First-principles data

Compound & Case & Method & Remark & Average defect scattering rate of 2 THz phonons from the force-constant difference alone [ns⁻¹] & Average defect scattering rate of 3 THz phonons from the force-constant difference alone [ns⁻¹] & Average defect scattering rate of 4 THz phonons from the force-constant difference alone [ns⁻¹] & Average defect scattering rate of 6 THz phonons from the force-constant difference alone [ns⁻¹] & Average defect scattering rate of 8 THz phonons from the force-constant difference alone [ns⁻¹] & Average defect scattering rate of 12 THz phonons from the force-constant difference alone [ns⁻¹] \\
\hline
3C-SiC & Al interstitial (Al_i), charge state +3, free-carrier scattering neglected, defect concentration 1 × 10²⁰ cm⁻³ & PBEsol (partly with r2SCAN force constants) + T-matrix and Boltzmann transport & the same calculation in r2SCAN missed its lab check on dopants that give free carriers; the defect's scattering is probably a little low & 0.082 & 0.50 & 1.9 & 13 & 98 & 200 \\